Formula, Theory, Remark, IPE barrier Φe [eV]
diamond (100)–amorphous SiO2 interface, r2SCAN with dielectric-dependent hybrid r2SCAN band edges, a learned potential made the glass; doubtful; this method missed its lab check, 6.25
Si (111)–CaF2 interface, r2SCAN with dielectric-dependent hybrid r2SCAN band edges, doubtful; this method failed its lab check, 3.34